r²SCAN gives Mo4Ni3 (P6/mmm) a maximum local magnetic moment of 0.43 Bohr magnetons, a saturation magnetic polarisation Js of 0.19 T, an unsigned degree of spin polarisation at EF of 9 % and an energy gain of the FM state over the most stable alternative spin configuration of 8 meV per magnetic atom. r2SCAN+U predicts that cobalt pyrophosphate (Co2P2O7) (P21/c, No. 14) has a maximum local magnetic moment of 2.62 Bohr magnetons, a saturation magnetic polarisation Js of 0.00 T and an energy gain of the FM state over the most stable alternative spin configuration of -3 meV per magnetic atom.